When the (210) surface of RbMnCl3 (Pm-3m) (ending in half a plane of RbCl over MnCl2) is calculated with r2SCAN+U, the E_surf is 0.3 J/m2.
When Ba2CoUO6(111) surface (Fm-3m) (terminated by a half layer of Co, with BaO3 beneath) is calculated with r2SCAN+U, the E_surf is 0.9 J/m2.
We ran r²SCAN on Ag5BiO4(001) surface (P21/c) (Ag-terminated, with O beneath) and found that its E_surf is 0.5 J/m2.
We ran r²SCAN on Ti6Pb2O(0001) surface (P-3m1) (terminated by a half layer of O, with Pb beneath) and found that its E_surf is 1.2 J/m2.
We ran r²SCAN on LuCu5(110) surface (F-43m) (terminated by a half layer of Cu, with LuCu3 beneath) and found that its E_surf is 1.7 J/m2.
When CaLaSb4(110) surface (Cmmm) (terminated by a half layer of LaSb2, with CaSb2 beneath) is calculated with r2SCAN+rVV10, the E_surf is 0.6 J/m2.
We ran r²SCAN on titanite-type CaAlTaO5(001) surface (terminated by a half layer of CaAlO, with O beneath) and found that its E_surf is 1.3 J/m2.
When the (10-10) surface of Ba3Mn2WO9 (P-3m1) (ending in half a plane of O over BaMnO, 2 O and BaWO) is calculated with r²SCAN, the E_surf is 1.0 J/m2.
We ran r²SCAN on WC-type MoN(0001) surface (terminated by a half layer of N, with Mo beneath) and found that its E_surf is 1.6 J/m2.
When the (100) surface of NpBe13 (Fm-3c) (ending in half a plane of Np over 2 Be) is calculated with r²SCAN, the E_surf is 2.3 J/m2.
When Mg4In2N(103) surface (I41/amd) (terminated by Mg (out of Mg2In), with MgIn (out of Mg2In) and Mg2InN beneath) is calculated with r²SCAN, the E_surf is 1.0 J/m2.
We ran r2SCAN+rVV10 on the (10-11) surface of Sr3Te2S (P-3m1) (ending in half a plane of Sr over Te, Sr and S) and found that its E_surf is 0.7 J/m2.
We ran r²SCAN on TbNi2B2(11-1) surface (C2/c) (Tb-terminated, with Ni beneath) and found that its E_surf is 1.8 J/m2.
We ran r²SCAN on WRu3(111) surface (Pm-3m) (WRu3-terminated, with WRu3 beneath) and found that its E_surf is 2.6 J/m2.
We ran r²SCAN on MnCo3Ga4(104) surface (P4/mmm) (MnCo3Ga4-terminated, with MnCo3Ga4 beneath) and found that its E_surf is 1.4 J/m2.
We ran r²SCAN on BiCuPdS3(100) surface (P212121) (Bi-terminated, with Cu, a half layer of S, Bi, 2 Pd, Cu and 6 S beneath) and found that its E_surf is 0.5 J/m2.
When BaSrLaBiO6(1-12) surface (P-1) (O-terminated, with 2 O and O beneath) is calculated with r²SCAN, the E_surf is 0.9 J/m2.
When the (110) surface of BiPtTe (P213) (ending in Bi over BiPt2Te) is calculated with r2SCAN+rVV10, the E_surf is 0.8 J/m2.
When ThOs2B2(001) surface (Fddd) (Os-terminated, with ThB2 beneath) is calculated with r²SCAN, the E_surf is 2.4 J/m2.
We ran r2SCAN+rVV10 on the (010) surface of C2H4O6P2Sn2 (P21/c) (ending in O over O and Sn) and found that its E_surf is 0.7 J/m2.
We ran r²SCAN on Ba2(O2)F2(001) surface (C2/m) (F-terminated, with Ba beneath) and found that its E_surf is 0.4 J/m2.
When Ba3Sb4O(010) surface (P21/c) (BaSb-terminated, with 2 Sb beneath) is calculated with r2SCAN+rVV10, the E_surf is 0.7 J/m2.
When HfCuGe2(112) surface (P4/nmm) (Ge-terminated, with Hf2Cu2Ge2 beneath) is calculated with r²SCAN, the E_surf is 1.5 J/m2.
When Rh2B(100) surface (Pnma) (B-terminated, with Rh beneath) is calculated with r²SCAN, the E_surf is 2.0 J/m2.
We ran r²SCAN on TbNi4Au(100) surface (F-43m) (terminated by a half layer of Au, with 2 Ni beneath) and found that its E_surf is 1.9 J/m2.
We ran r²SCAN on K4Na2Si6O15(10-1) surface (C2/c) (Na-terminated, with O beneath) and found that its E_surf is 0.7 J/m2.
When the (100) facet of hawleyite (CdS) (terminated by a half layer of Cd, with S beneath) is calculated with r²SCAN, the E_surf is 0.6 J/m2.
When Cu2V6O15(011) surface (P-1) (terminated by 2 O, with 2 Cu beneath) is calculated with r²SCAN, the E_surf is 0.4 J/m2.
When Li5NBr2(100) surface (Immm) (Li5NBr2-terminated, with Li5NBr2 beneath) is calculated with r²SCAN, the E_surf is 0.5 J/m2.
When As2Se2S(201) surface (C2/m) (Se-terminated, with S beneath) is calculated with r2SCAN+rVV10, the E_surf is 0.2 J/m2.
When orthorhombic perovskite LaTmO3(010) surface (terminated by a half layer of LaO, with O beneath) is calculated with r²SCAN, the E_surf is 1.7 J/m2.
When Ti3CN2(011) surface (Immm) (terminated by a half layer of Ti, with N, Ti and C beneath) is calculated with r²SCAN, the E_surf is 2.8 J/m2.